Calculated properties

PET-OMAD-S (machine-learned potential) run on TaHfWC3 (I4mm) (remark: without LO-TO splitting) finished: highest-frequency Γ mode without LO–TO splitting = 686 cm^-1
r2SCAN meta-GGA run on α-GeTe (R3m), at 1.5 GPa finished: calculated lowest direct bandgap = 0.630 eV
DFT (PBEsol) run on L12 Ni3Ge (remark: doubtful) finished: electron-phonon coupling strength λ = 0.102, electron mean free path at 300 K = 12.20 nm
DFT-LDA run on Ta2WRu (P4/mmm) finished: lowest optical phonon frequency at Γ (imaginary shown as negative) = 101.0 cm^-1